DFT results

GGA-PBE predicts that Rb2Mn3Cl12 in Fmmm has a heat of formation of -1.17 eV per atom.